{"formula": "monoclinic manganese silicon nitride (MnSiN2)", "sg": "Cm, No. 8", "xc": "PBEsol", "magnetic moment per atom [μB per atom]": 0.00}
{"formula": "trigonal CaZn2P2", "sg": "P-3m1, No. 164", "case": "biaxially strained by +1.5% in the (10-10) plane", "xc": "MACE-MPA-0+D3(BJ) (machine-learned potential)", "energy difference ΔE with respect to the unstrained lattice [meV atom⁻¹]": 3.844, "mean in-plane stress (negative in compression) [GPa]": 2.152}
{"formula": "tetragonal HfZrGe2O8", "sg": "I-4, No. 82", "case": "+2% (001) biaxial strain, out-of-plane dimension fixed", "xc": "SevenNet-0 (machine-learned potential)", "energy difference ΔE with respect to the unstrained lattice [meV atom⁻¹]": 13.24, "mean in-plane stress (negative in compression) [GPa]": 9.579}
{"formula": "hexagonal indium nitride (InN)", "sg": "P-6m2, No. 187", "xc": "GFN1-xTB (tight binding)", "remark": "doubtful: the cell is unstable against strain in DFT", "Hill shear modulus [GPa]": 23.35, "Young's modulus (Voigt–Reuss–Hill average) [GPa]": 65.34, "Poisson's ratio (Voigt–Reuss–Hill average)": 0.399}